Simulation summary

formula, system, method, remark, Bader partial charge on the reacting W atom in the transition-state structure [e], Bader partial charge on the reacting C atom in the transition-state structure [e], Bader partial charge on the reacting H atom in the transition-state structure [e]
bare W(110), "reaction Hf(OtBu)4 → C16H35HfO4* + H* (by C-H scission; Hf(OtBu)4 = tetrakis(tert-butoxo)hafnium) at a full inhibitor layer of pyridine (bound by pyridine → C5H4N* + ½ H2; 4.7 per nm²), 1.48 nm² cell", r²SCAN+rVV10, "the inhibitors move aside, over an unknown barrier", 0.30, -0.29, -0.17